Simulation summary

[HSE06+rVV10 on r2SCAN+rVV10 geometries] single Re atom on defective monolayer h-BN (free-standing, single N vacancy) (remark: the same calculation in r2SCAN+rVV10 missed its lab check): lowest-energy-site energy with respect to an adatom on the pristine monolayer = -5.12 eV, transition-state energy for passing through the sheet, relative to an adatom on the pristine sheet = -1.26 eV
[HSE06+rVV10 on r2SCAN+rVV10 geometries] isolated Re atom on substrate-free 1H-WS2 single layer with a through-thickness S divacancy, one S atom missing from each face at the same lateral site (remark: the same calculation in r2SCAN+rVV10 missed its lab check): lowest-energy-site energy with respect to an adatom on the pristine monolayer = -3.44 eV, transition-state energy for passing through the sheet, relative to an adatom on the pristine sheet = -0.42 eV
[RPBE on rev-vdW-DF2 geometries] individual Re atom on a free-standing 1H-TaS2 membrane with a single-atom Ta vacancy (remark: the same calculation in r2SCAN+rVV10 missed its lab check; the top is a crossing of two electronic states): transition-state energy for passing through the sheet, relative to an adatom on the pristine sheet = -0.80 eV
[rev-vdW-DF2 on r2SCAN+rVV10 geometries] lone Re atom on free-standing graphene with a 4-vacancy cluster comprising one C site and its three adjacent sites (remark: the same calculation in r2SCAN+rVV10 missed its lab check): lowest-energy-site energy with respect to an adatom on the pristine monolayer = -5.91 eV
[RPBE on r2SCAN+rVV10 geometries] one rhenium atom on an unsupported 1H-MoS2 monolayer with two neighbouring sulfur vacancies on the upper side (remark: the same calculation in r2SCAN+rVV10 missed its lab check; a lower state that displaces an atom of the sheet isn't counted): lowest-energy-site energy with respect to an adatom on the pristine monolayer = -3.17 eV
[rev-vdW-DF2 on r2SCAN+rVV10 geometries] one Re atom on free-standing monolayer 1T-SnS2 with two S vacancies, one in each face and as close as they can be (remark: the same calculation in r2SCAN+rVV10 missed its lab check; the top is a crossing of two electronic states): transition-state energy for passing through the sheet, relative to an adatom on the pristine sheet = 0.72 eV
[HSE06+rVV10 on r2SCAN+rVV10 geometries] individual Re atom on a free-standing 1H-MoSe2 membrane with a single-atom Mo vacancy (remark: the same calculation in r2SCAN+rVV10 missed its lab check): lowest-energy-site energy with respect to an adatom on the pristine monolayer = -11.38 eV